- La<sub>4</sub>SbP<sub>2</sub>Se (P2/m, No. 10), Se<sub>P</sub> (q = 0) center (site 1 of 2), supercell of 32 atoms: PBEsol density of electronic states g(E) within roughly 0.4 eV on either side of the Fermi level 0.339 states/eV per atom
- ordered UMo<sub>0.5</sub>W<sub>0.5</sub>B<sub>4</sub> (Amm2, No. 38): r2SCAN calculated energy band gap 0.0 eV
- YNi<sub>2</sub>Cu<sub>4</sub>, (101) thin film, about 8 Å thick, orientation given in the ordered crystal's axes, with palladium in place of the outermost copper: HSE03 (remark: doubtful) density of electronic states g(E) within roughly 0.2 eV on either side of the Fermi level 0.472 states/eV per atom
- Ti4TaAl5 (P4/mmm), (110) surface, 4.0 Å film: r2SCAN+SOC density of electronic states g(E) within roughly 0.2 eV on either side of the Fermi level 1.595 states/eV per atom
- ordered W<sub>0.25</sub>Mo<sub>0.75</sub>P<sub>1.5</sub>As<sub>0.5</sub> (Cm, No. 8), Se<sub>P</sub> center (site 2 of 6), 1 of 18 replaced: r2SCAN substitution energy 1.2 eV
- Ti<sub>6</sub>Ni<sub>7</sub>Al<sub>16</sub> (Fm-3m, No. 225): r2SCAN density of electronic states g(E) within roughly 0.4 eV on either side of the Fermi level 0.381 states/eV per atom
- Sc<sub>3</sub>Te<sub>4</sub> (C2/m, No. 12): r2SCAN density of electronic states g(E) within roughly 0.2 eV on either side of the Fermi level 0.498 states/eV per atom
- Sr<sub>3</sub>Zn<sub>3</sub>Ga (P-1, No. 2), (001) slab, d<sub>slab</sub> = 14.6 Å: HSE06 (remark: doubtful: it includes the strain energy of another functional's geometry) specific surface energy 0.7 J m⁻²